Computed values

formula; symmetry; system; theory; result
InCoTeO5; P2_1/m; -; r2SCAN+U+rVV10; volume 13.6 Å3/atom
Bi3Tl4Li8Sb; P-3m1; start: HSE06; G₀W₀@HSE06 with spin-orbit coupling; "G0W0 class margin 0.42 eV; E_inv (G0W0, negative for inverted bands) -0.42 eV; lasting inversion energy from one-shot GW -0.42 eV"
V3WN4; P-6m2; -; DFT-r2SCAN; volume 8.9 Å3/atom
ordered Rb0.25K0.75Si(110) slab; P-43n; -; DFT-r2SCAN; E_surf 0.30 J/m2
Mo3NiLi2N6; P6_3/mcm; -; DFT-r2SCAN; E_f -0.59 eV per atom
MoGeSiP6; P1; -; r2SCAN+rVV10; magnetic moment per atom 0.00 μB/atom
YHfGe2N5; Pnma; -; DFT-r2SCAN; magnetic moment per atom 0.00 μB/atom
Cr2GaNaO4; P-3m1; -; PET-OMat, harmonic, on a structure that the potential relaxed and DFT didn't; "lowest Γ-point optical phonon frequency from a machine-learned potential (negative if imaginary) 24 1/cm; highest zone-centre mode wavenumber from an ML force field neglecting LO/TO splitting 600 1/cm; lowest cell-doubling zone-boundary phonon frequency (MLIP, imaginary modes shown as negative) -35 1/cm; frequency of the most unstable phonon mode with a machine-learned interatomic potential (negative, or 0 if all modes are stable) -36 1/cm; highest phonon wavenumber calculated with a machine-learning force field 605 1/cm"
V2Hf2C3(101) slab; C2/m; -; DFT-r2SCAN; work function φ 3.76 eV
MoAu4O4; I4/mmm; -; DFT-r2SCAN; volume 17.6 Å3/atom
Pd4Zn3; R-3; -; DFT-r2SCAN; "D_calc 10.44 g/cm³; ΔE vs. competing phases 13 meV atom⁻¹; cohesive energy 3.50 eV per atom; N(EF) 0.39 per eV per atom"
Ga2Te; C2/m; -; r2SCAN+rVV10; E_f -0.25 eV per atom